| compound | symmetry | system | functional | remark | result |
|---|---|---|---|---|---|
| Ga5Si2As5 | P-42_1c | - | r2SCANh | - | volume 23.0 Å³/atom |
| Cu3Sn2Ge3P6 | I-43m | temperature: 600, bands: hse06, carriers: electrons, doping: 19 | r2SCAN's bands fitted to HSE06's (with spin-orbit coupling) | - | band gap of the bands used, in HSE06 with spin-orbit coupling 0.61 eV |
| silver aluminum tin selenide (AgAlSnSe4) | I-4 | - | r2SCAN+rVV10 | - | volume 26.7 Å³/atom |
| iron titanium niobium oxide (FeTi2NbO8) | C2/m | - | r2SCAN+U | - | calculated least direct gap 2.34 eV; calculated band gap with spin-orbit coupling 2.30 eV |
| PbInTeI | R3m | - | r2SCAN+rVV10 | - | energy of formation -0.47 eV/atom |
| Lu5Th3V5WRe2B32 | Pm | - | r²SCAN | - | net moment 0.00 μB/atom |
| CsRbMgCd2Te4 | Pbam | - | r2SCAN+rVV10 | - | calculated band gap 2.36 eV |
| lanthanum tin oxide (La4Sn2O) | I4/mmm | - | r²SCAN | - | bulk modulus 62 GPa |
| copper hafnium oxide (Cu2HfO3) | P6_3/mcm | - | r2SCAN+U | - | density 7.37 g/cm³; energy above competing phases 125 meV/atom |
| rhodium germanide (Rh3Ge2) | P-3m1 | - | GGA-PBEsol | - | volume 14.8 Å³/atom |
| calcium yttrium telluride (Ca2YTe3) | P4/nmm | - | r2SCAN+rVV10 | - | net moment 0.00 μB/atom |
| terbium scandium selenide (TbScSe2) | Fd-3m | - | r²SCAN | - | volume 22.1 Å³/atom |
| MoBO3 | R-3c | - | GGA-PBEsol | - | energy of formation -1.89 eV/atom |
| Be2Si3CN4 | I-4m2 | - | HSE | - | calculated band gap 3.48 eV |
| MgSi(BO3)2 | R-3 | (11-26) surface plane | r²SCAN | - | surface energy 1.17 J/m2 |
| barium tin oxide (BaSnO2) | P2_1/c | - | r²SCAN | - | net moment 0.00 μB/atom |
| magnesium zirconium nitride (Mg2Zr3N5) | C2/m | - | r2SCAN+rVV10 | - | shear modulus 155 GPa; Young's modulus 375 GPa |
| cesium nickel oxide (Cs2NiO4) | Pnma | - | r2SCAN+U | - | energy of formation -0.87 eV/atom |
| Ba2NiTeO6 | Fm-3m | - | r2SCAN+U | - | density 6.91 g/cm³; energy above competing phases 6 meV/atom |
| cobalt phosphide (Co17P8) | Fm-3m | - | r²SCAN | the magnetic order is undecided | largest atomic moment 1.16 μB; magnetisation 0.00 T; size of the spin polarisation at Fermi level 0.00 % |
| cesium mercury thallium germanide (Cs6HgTl6Ge6) | R-3 | - | GGA-PBEsol | - | volume 38.1 Å³/atom |
| Cs2Au3 intermetallic | Immm | - | r2SCAN, from the optical spectrum | - | plasma energy of the free electrons 3.75 eV |
| Zn2BeSe2Br2 | P-4m2 | - | HSE | - | calculated band gap 3.56 eV |
| HgZnI4 | I41cd | temperature: 300 | r²SCAN | - | lattice thermal conductivity along c at 300 K by the Boltzmann equation in r2SCAN 0.18 W/(m K) |